Simulation summary

| crystal | space group | system | functional | strain energy E$_{s}$ [meV per atom] | mean biaxial stress (tension positive) [GPa] |
|---|---|---|---|---|---|
| W$_{3}$MoIr$_{2}$Cu$_{2}$ | Pm | (010) biaxial strain, ε = -3% | SevenNet-l3i5 (machine-learned potential) | 41.91 | -16.48 |